According to r²SCAN+D3(BJ), Mg2Ga2Te2Se3 in P-3m1 has a bulk modulus K of 39 GPa.

According to rev-vdW-DF2, In₃GaSe₃S in R3m (remark: doubtful: the gap is so narrow that the bands may be inverted) has a directional harmonic mean hole mass ⟨1/m_h*⟩⁻¹ of 0.096 m₀.

At the r2SCAN level, HfTiPt3Ni3 in Fmmm (at 1.5 GPa) shows a longest Ni bond length in the first coordination shell of 2.757 angstrom and a volumetric strain of -0.640 %.

At the PBEsol level, La₃FeGaS₇ in P6₃ (no spin) shows a calculated lowest direct band-gap energy E_dir of 0.606 eV.

According to HSE06, Rb₂MgBr₂Cl₂ in I4/mmm has a calculated energy gap of 5.52 eV.

According to rev-vdW-DF2, WTiS2Se2 in P-6m2 (-2.4% biaxial strain in the (0001) plane) has a cell volume per atom of 19.0 Å3/atom.

According to HISS, W₃Co₂Al₃ in P6̄2m has a cell volume per atom of 14.0 Å3/atom.

At the SCAN0 level, PbSnMgTe₃ in Imm2 (+1% biaxial strain in the (100) plane) shows a calculated energy gap of 1.05 eV.

According to HSE06, TiMo in Pmmn has a bulk modulus K of 187 GPa.

According to r2SCAN, UH2O4 in Cmce (+3% biaxial strain in the (100) plane, other dimensions held) (remark: doubtful: two programs disagree under PBEsol) has an average nearest-neighbor distance ⟨d_NN⟩ of 1.320 angstrom, a distance from uranium to the closest atom in its first coordination shell of 1.783 angstrom and a longest U bond length in the first coordination shell of 1.783 angstrom.

According to EV93, La₂Rh₂PdGe₃ in Amm2 (on the lattice of La2Rh2PdSi3) has a density of states within about 0.2 eV of the Fermi energy of 0.465 states/eV per atom.

At the r2SCAN level, Ge₇Si₄C₃ in R3m shows an a-axis length of 3.641 angstrom, a unit-cell edge length c of 62.92 angstrom, a mass density of 4.529 g/cm^3, an average nearest-neighbor distance ⟨d_NN⟩ of 2.126 angstrom, a distance from silicon to the closest atom in its first coordination shell of 1.886 angstrom and a longest Si bond length in the first coordination shell of 2.397 angstrom.

According to PBEsol, NaF2H in R-3m has a static dielectric constant κ of 4.5.

According to HSE06, Mg₄MnSTe₄ in I4̄ has a net spin moment of 0.50 μB/atom.

At the GFN1-xTB (tight binding) level, W4S7Te in P3m1 shows a frequency of the lowest Γ-point optical mode (negative values denote imaginary frequencies) of 16.00 1/cm.

According to HSE06, Tl2NaLaF6 in I4/m has a calculated energy gap of 5.14 eV.